ZrNb₃Ti₂Ge₄ in Amm2 was studied in DFT-r2SCAN, where its average distance between Nb and its 6 nearest neighbours equals 2.704 Å.
Within DFT-PBEsol, Li6TaNbO8 in P-1 is found to have an average distance between Nb and its 6 nearest neighbours of 1.995 Å.